r2SCAN+U run on Mg4VO5 (space group R-3m), temperature: 300 (remark: without scattering by spins) finished: maximum directional κ_L at 300 K from the r2SCAN+U phonon Boltzmann transport equation = 31.75 W m⁻¹ K⁻¹, average lattice thermal conductivity of the isotopically pure crystal at 300 K (BTE, r2SCAN+U) = 30.07 W m⁻¹ K⁻¹, lattice thermal conductivity along the a axis at 300 K from the Boltzmann transport equation with r2SCAN+U = 31.75 W m⁻¹ K⁻¹, b-axis lattice thermal conductivity κ_l at T = 300 K from Boltzmann transport theory at the r²SCAN+U level = 31.75 W m⁻¹ K⁻¹, c-axis lattice thermal conductivity at 300 K from the Boltzmann transport equation with r2SCAN+U = 19.05 W m⁻¹ K⁻¹
linear response in r2SCAN run on ThHg₂ (space group P6₃/mmc) finished: EPC constant λ calculated with r2SCAN = 0.23
HSE06 run on Tl₃AsO₄ (space group P6₃) finished: calculated direct gap E_g^dir = 3.58 eV
r²SCAN run on Ca5Al2Sb6 (space group Pbam), (041) surface finished: surface formation energy = 0.6 J/m2
r²SCAN run on YZrN₂ (space group R3̄m) finished: ΔH_f = -2.0 eV atom⁻¹
HSE06 with independent particles, at long wavelengths run on CrNbVO₆ (space group P312), wavelength: 193 finished: static refractive index (HSE06, independent-particle approximation) = 2.42, Δn(ω→0) (IPA on HSE06 bands) = 0.157
GGA-PBEsol run on Ho3NbO7 (space group P21/c) finished: ΔH_f = -3.4 eV atom⁻¹
r²SCAN run on Sc₄N₃ (space group C2/c), spin-orbit: if heavy finished: electrical resistivity due to phonon scattering at 300 K in the direction of highest conductivity (r²SCAN plus any spin-orbit coupling correction) = 24.86 μΩ cm, resistivity anisotropy ρ_max/ρ_min (r2SCAN, with any spin-orbit correction) = 1.51, phonon-limited electrical resistivity at 77 K from the Ziman formula = 1.08 μΩ cm, temperature coefficient of the phonon-limited resistivity at 300 K (r2SCAN, with any spin-orbit correction) = 0.493 % per K, r2SCAN Drude scattering time τ of electrons at 300 K, including any SOC correction = 20.6 fs, Drude plasma frequency from r2SCAN, SOC-corrected where applicable = 2.90 eV
r²SCAN run on ZnTeO3 (space group Pnma) finished: calculated band gap = 3.6 eV
r2SCAN+rVV10 run on CaIr₄Sn₂Sb₉As (space group P1) finished: ΔH_f = -0.5 eV atom⁻¹
r²SCAN run on BeSiO₃(112̄6) (space group R3̄c) finished: VBM depth below vacuum = 7.9 eV
r2SCANh run on SnGeSe₂ (space group P2₁3) finished: high-frequency dielectric constant = 11.03, frequency of the lowest-lying optic mode at the zone centre = 26 1/cm, highest zone-centre vibrational frequency including the LO shift = 218 1/cm